DFT results

r²SCAN+rVV10 predicts that the reaction N-H* + N-Ta(NH2)4* → (N)2Ta(NH2)3* + NH3 (condensation; following N-H* + TaCl5 → N-TaCl4* + HCl and then N-TaCl4* + NH3 → N-TaCl3(NH2)* + HCl and then N-TaCl3(NH2)* + NH3 → N-TaCl2(NH2)2* + HCl and then N-TaCl2(NH2)2* + NH3 → N-TaCl(NH2)3* + HCl and then N-TaCl(NH2)3* + NH3 → N-Ta(NH2)4* + HCl; the grafted Ta is bonded to one NH of the surface) on β-Si3N4(0001) with 6.0 NH2 and 6.0 NH per nm² (1.50 nm² cell) (remark: may be largely strain) has an equilibrium length of the product's newly created Ta-N bond of 2.10 Å.